Sr<sub>3</sub>Mg<sub>2</sub>Zn<sub>7</sub> [C2/m] / PET-OMAD-S (machine-learned potential) / Voigt–Reuss–Hill shear modulus: 18.05 GPa / Young's modulus (Voigt–Reuss–Hill average): 47.23 GPa / Poisson's ratio (Voigt–Reuss–Hill average): 0.308 / longitudinal wave velocity of the polycrystalline aggregate: 3.595 km/s / v<sub>t</sub> (polycrystal): 1.892 km/s / Θ<sub>D</sub> (elastic): 227.9 K
MgScPd4Sn2 [R-3m], neutral Sn vacancy, 32-atom cell, from the pure elements / SevenNet-l3i5 (machine-learned potential) / formation energy E<sub>f</sub>: 1.76 eV
Zr<sub>2</sub>AgSe<sub>4</sub> [I4<sub>1</sub>/amd], antimony at the silver position, 1 in 4 / MS-PBEl / mean density of states in a window of roughly ±0.4 eV centred on E<sub>F</sub>: 0.556 states/eV per atom
BaV<sub>2</sub>CoO<sub>8</sub> [P-3], (10-10) surface, 13.4 Å film / DFT (PBEsol) / mean density of states in a window of roughly ±0.2 eV centred on E<sub>F</sub>: 0.420 states/eV per atom / spin polarisation near the Fermi level: -99.00 % / maximum local spin moment: 0.735 μ_B
Ca<sub>7</sub>CuPt<sub>2</sub>O<sub>12</sub> [C2], hydrogen at the oxygen position (site 3 of 6), 1 in 24 / hybrid DFT (HSE06) / calculated HOMO-LUMO energy gap ΔE<sub>HL</sub>: 2.224 eV / net spin magnetization integrated over the cell: 1 μ_B / maximum local spin moment: 0.705 μ_B
Mo<sub>3</sub>InS<sub>3</sub> [P6<sub>3</sub>/m], neutral molybdenum-on-indium antisite defect, 28-atom cell / DFT (r2SCAN) / net spin magnetization integrated over the cell: 5 μ_B / maximum local spin moment: 2.942 μ_B
InGa4NAs4 [R3m], neutral N vacancy, 40-atom cell / SCAN+rVV10 (remark: doubtful: the moment doesn't fit the electron count, so bands are partly filled on this k-mesh) / net spin magnetization integrated over the cell: 0.777 μ_B / maximum local spin moment: 0.064 μ_B
Hf<sub>2</sub>RuAl<sub>3</sub> [P6<sub>3</sub>/mmc], (10-10) surface, 13.6 Å film / SevenNet-0 (machine-learned potential) / surface energy γ: 1.43 J m-2
Ca<sub>4</sub>Ni [R-3m], copper at the nickel position, 1 in 7 / BEEF-vdW / mean density of states in a window of roughly ±0.4 eV centred on E<sub>F</sub>: 0.757 states/eV per atom
Y<sub>3</sub>Pt<sub>2</sub>AuZn<sub>3</sub> [P31m], manganese at the platinum position, 1 in 6 / DFT (PBEsol) / mean density of states in a window of roughly ±0.4 eV centred on E<sub>F</sub>: 0.686 states/eV per atom / spin polarisation near the Fermi level: -6.57 % / net spin magnetization integrated over the cell: 2.5 μ_B / maximum local spin moment: 3.009 μ_B
Ba<sub>4</sub>La<sub>4</sub>Sb<sub>3</sub>As [Amm2] / r2SCAN+SOC / mean density of states in a window of roughly ±0.4 eV centred on E<sub>F</sub>: 0.987 states/eV per atom / ΔH<sub>mix</sub> relative to BaLaSb (I4/mmm) and BaLaAs (I4/mmm): 6.815 meV/atom
Co<sub>2</sub>ZrSi<sub>2</sub> [I4/mmm], indium at the cobalt position, 25% In / DFT (r2SCAN) / mean density of states in a window of roughly ±0.4 eV centred on E<sub>F</sub>: 0.492 states/eV per atom
Ni2AuCu [I-4m2] / PBEsol+DMFT / largest long-lived d-shell local moment in the paramagnetic state: 0.332 μ_B / maximum short-time (τ = 0) d-shell moment: 1.009 μ_B / ratio of the quasiparticle effective mass to the band mass: 2.298
Sb<sub>3</sub>Se<sub>4</sub> [R-3m], nanosheet, 2 layers / DFT (LDA) / mean density of states in a window of roughly ±0.2 eV centred on E<sub>F</sub>: 0.368 states/eV per atom
Fe<sub>13</sub>Ge<sub>3</sub> [Pm-3m], bismuth at the germanium position, 1 in 6 / DFT (r2SCAN) (remark: doubtful) / net spin magnetization integrated over the cell: 67.01 μ_B
CuP<sub>2</sub>O<sub>4</sub>H<sub>4</sub> [P2<sub>1</sub>/c], neutral interstitial hydrogen, 44-atom cell / rVV10 / calculated maximum bandgap in the neighbourhood of the Fermi energy: 2.801 eV / calculated HOMO-LUMO energy gap ΔE<sub>HL</sub>: 0.000 eV
CdHgS<sub>2</sub> [R3m], (11-20) surface, 4.1 Å film / DFT (PBEsol) / ionization potential: 5.73 eV
EuNiGe<sub>3</sub> [I4mm], (100) surface, 4.3 Å film / hybrid DFT (HSE06) (remark: doubtful) / mean density of states in a window of roughly ±0.2 eV centred on E<sub>F</sub>: 0.410 states/eV per atom
Co<sub>3</sub>CdN [Pm-3m] / DFT (r2SCAN) / spin polarisation near the Fermi level: -62.33 % / maximum local spin moment: 1.335 μ_B
Ti<sub>3</sub>Nb<sub>2</sub>Al<sub>2</sub> [R-3m], (10-11) surface, 7.6 Å film / DFT (LDA) / mean density of states in a window of roughly ±0.2 eV centred on E<sub>F</sub>: 1.383 states/eV per atom
IrCo<sub>7</sub>Ni<sub>2</sub> [C2/m], (100) surface, 12.5 Å film / DFT (PBEsol) / surface energy γ: 2.90 J m-2
CuAg3O4 [Fmmm] / SevenNet-0 (machine-learned potential) / Voigt–Reuss–Hill shear modulus: 12.68 GPa / Young's modulus (Voigt–Reuss–Hill average): 36.45 GPa / highest Gamma-point phonon wavenumber of the calculated cell: 479.8 cm^-1 / ΔH<sub>mix</sub> relative to AgO (P42/mmc) and CuO (P42/mmc): -13.40 meV/atom / Poisson's ratio (Voigt–Reuss–Hill average): 0.438 / longitudinal wave velocity of the polycrystalline aggregate: 4.171 km/s
MgYSn<sub>2</sub> [I-42m], neutral interstitial magnesium, 32-atom cell / hybrid DFT (HSE06) / mean density of states in a window of roughly ±0.4 eV centred on E<sub>F</sub>: 0.241 states/eV per atom
Ca<sub>2</sub>CuGe<sub>2</sub> [C2/m] / DFT (PBEsol) / lattice parameter along the a axis: 10.47 angstrom / b-axis length: 4.310 angstrom / length of lattice vector c: 10.44 angstrom / mass density: 4.647 g cm⁻³ / mean distance to the closest neighbouring atom: 2.706 angstrom / lattice parameter β (conventional cell): 118.7 °
Co2AuSi4 [R-3m], Ag substituting for Au, 1 in 4 / vdW-DF-C09 / mean density of states in a window of roughly ±0.4 eV centred on E<sub>F</sub>: 0.381 states/eV per atom
CaAgRhH<sub>6</sub> [F-43m], iridium at the rhodium position, 1 in 4 / DFT (LDA) (remark: doubtful: it includes the strain energy of another functional's geometry) / ΔE<sub>sub</sub>: -0.34 eV
ErTiGe [P4/nmm], (100) surface, 4.0 Å film / DFT (PBEsol) / mean density of states in a window of roughly ±0.2 eV centred on E<sub>F</sub>: 3.173 states/eV per atom / spin polarisation near the Fermi level: -67.48 % / maximum local spin moment: 2.447 μ_B
LaScNi<sub>10</sub> [Pmmm], neutral boron at an interstitial site, 24-atom cell / DFT (r2SCAN) / max. displacement of host atoms: 1.653 angstrom
Y3Sn7 [Cmmm], (100) surface, 8.7 Å film / MVS / mean density of states in a window of roughly ±0.2 eV centred on E<sub>F</sub>: 0.296 states/eV per atom
BaB2GeO6 [R-3], N substituting for O, 1 in 24 / DFT (r2SCAN) / ΔE<sub>sub</sub>: 4.81 eV
Mg5Zr4 [I4/mmm], (110) surface, 13.9 Å film / DFT (LDA) / mean density of states in a window of roughly ±0.2 eV centred on E<sub>F</sub>: 1.313 states/eV per atom
In<sub>4</sub>Ga<sub>2</sub>PAs<sub>5</sub> [C2], titanium at the indium position (next to 3 As and 1 P), 1 in 12 / DFT (r2SCAN) / calculated maximum bandgap in the neighbourhood of the Fermi energy: 0.308 eV / calculated HOMO-LUMO energy gap ΔE<sub>HL</sub>: 0.106 eV